First-principles data

crystal & symmetry & system & method & remark & result \\
\hline
Sr6PtBi2 & P-62m & neutral Sr-on-Bi antisite, 27-atom cell & HSE06 & - & density of states within about 0.4 eV of the Fermi level 0.528 states/eV per atom \\
rhombohedral Co$_3$NiO$_8$ & #166 & - & r2SCAN & doubtful: the cell's symmetry or starting geometry may have kept it from a lower structure & density of states within about 0.4 eV of the Fermi level 0.552 states/eV per atom; spin polarisation near the Fermi level -79.12 %; largest spin moment on one atom 0.730 μB \\
rhombohedral Ti$_4$WC$_4$N & #166 & O$_\text{N}$, 1 of 4 replaced & PBEsol & - & density of states within about 0.4 eV of the Fermi level 0.336 states/eV per atom \\
tetragonal ordered Hf$_{0.2}$Ti$_{0.8}$C & #87 & Sc$_\text{Ti}$, 1 of 12 replaced & LDA & - & density of states within about 0.4 eV of the Fermi level 0.179 states/eV per atom \\
monoclinic ZnCo$_5$Al$_3$Si$_6$ & #12 & close dopant pair & r2SCAN & - & density of states within about 0.4 eV of the Fermi level 0.234 states/eV per atom \\
Ba4BiP & P4/mmm & - & r²SCAN+rVV10 & - & density of states within about 0.4 eV of the Fermi level 0.603 states/eV per atom \\
orthorhombic LaZn$_4$ & #63 & V$_\text{Zn}^{×}$ (site 3 of 3), 30-atom supercell & HSE06 & - & density of states within about 0.4 eV of the Fermi level 0.509 states/eV per atom \\
rhombohedral Ba$_2$Pd$_6$AlAs & #166 & - & vdW-DF2 & - & density of states within about 0.4 eV of the Fermi level 0.380 states/eV per atom \\
tetragonal Ca$_2$Mg$_3$La & #123 & Mg$_\text{La}^{×}$, 72-atom supercell & MS-B86bl & - & density of states within about 0.4 eV of the Fermi level 0.885 states/eV per atom \\
tetragonal Sc$_2$HfRh$_9$ & #123 & Lu$_\text{Sc}$, 1 of 8 replaced & PBEsol & - & density of states within about 0.4 eV of the Fermi level 0.941 states/eV per atom \\
NdVO4 & I41/amd & P substituting for V, 1 in 6 & r2SCAN & doubtful & density of states within about 0.4 eV of the Fermi level 0.321 states/eV per atom \\
trigonal TiAl & #156 & V$_\text{Al}^{×}$ (site 2 of 5), 40-atom supercell & r2SCAN & - & density of states within about 0.4 eV of the Fermi level 0.809 states/eV per atom \\